Task: estimate the r²SCAN result for YSe2 (space group P4/nmm).
Answer: formation energy from the elements -1.8 eV atom⁻¹

Task: estimate the r2SCANh result for tetragonal Cu4TiS4 (space group No. 121).
Answer: formation energy from the elements -0.8 eV atom⁻¹

Task: estimate the r2SCAN+rVV10 result for tetragonal Ba3H2I3F (space group No. 129).
Answer: formation energy from the elements -2.1 eV atom⁻¹

Task: estimate the r2SCAN+D4 result for monoclinic TiH2Se3 (space group No. 4).
Answer: formation energy from the elements -0.6 eV atom⁻¹

Task: estimate the r²SCAN result for LiPdH2 (space group R-3m).
Answer: formation energy from the elements -0.3 eV atom⁻¹

Task: estimate the HSE result for orthorhombic CsBiOSe (space group No. 36).
Answer: formation energy from the elements -1.0 eV atom⁻¹

Q: What does HSE give for tetragonal BaSrTiO4 (space group No. 107)?
A: The formation energy from the elements is -3.1 eV atom⁻¹.
As measured, BaSrTiO4 (phase not stated) has a formation enthalpy of -2276.1 kJ/mol.

Q: What does r²SCAN give for cubic LiCa2MnH6 (space group No. 225)?
A: The formation energy from the elements is -0.5 eV atom⁻¹.

Task: estimate the r²SCAN result for tetragonal CaPb3F8 (space group No. 139).
Answer: formation energy from the elements -3.0 eV atom⁻¹

Q: What does r2SCAN+rVV10 give for monoclinic Sr2P2Se6 (space group No. 14)?
A: The formation energy from the elements is -1.1 eV atom⁻¹.

Q: What does r²SCAN give for LiGaO2 (space group I-42d)?
A: The formation energy from the elements is -2.2 eV atom⁻¹.

Task: estimate the r²SCAN result for hexagonal ThZn2 (space group No. 191).
Answer: formation energy from the elements -0.3 eV atom⁻¹

Q: What does GGA-PBE give for tetragonal CsGaSn5 (space group No. 119)?
A: The formation energy from the elements is -0.1 eV atom⁻¹.

Q: What does r²SCAN give for orthorhombic ThSn2 (space group No. 63)?
A: The formation energy from the elements is -0.6 eV atom⁻¹.

Task: estimate the r2SCAN+rVV10 result for monoclinic ThOCl2 (space group No. 11).
Answer: formation energy from the elements -3.2 eV atom⁻¹
Measurements on ThOCl2 (Pbam) find a formation enthalpy of -296.1 kcal/mol (298 K).

Task: estimate the r²SCAN result for trigonal KPd2Se3 (space group No. 164).
Answer: formation energy from the elements -0.7 eV atom⁻¹

Task: estimate the r2SCAN+rVV10 result for orthorhombic Cs2PdP2 (space group No. 63).
Answer: formation energy from the elements -0.7 eV atom⁻¹

Task: estimate the GGA-PBE result for orthorhombic MgCoSi2 (space group No. 63).
Answer: formation energy from the elements -0.4 eV atom⁻¹

Task: estimate the rev-vdW-DF2 result for TiGeO3 (space group R-3).
Answer: formation energy from the elements -2.4 eV atom⁻¹

Q: What does r2SCAN+rVV10 give for tetragonal BaCdBiP (space group No. 129)?
A: The formation energy from the elements is -0.7 eV atom⁻¹.

Task: estimate the r2SCAN+D4 result for ZrCl4 (space group I41/amd).
Answer: formation energy from the elements -2.1 eV atom⁻¹
Experiment gives ZrCl4 (P2/c) a formation enthalpy of -2.0309 eV/atom (298 K, chlorination calorimetry).

Task: estimate the r²SCAN result for trigonal V4AlGeC2 (space group No. 164).
Answer: formation energy from the elements -0.6 eV atom⁻¹

Q: What does r²SCAN give for B1 LuSe?
A: The formation energy from the elements is -1.8 eV atom⁻¹.

Q: What does r²SCAN give for cubic LiBa4Sb3O12 (space group No. 229)?
A: The formation energy from the elements is -2.4 eV atom⁻¹.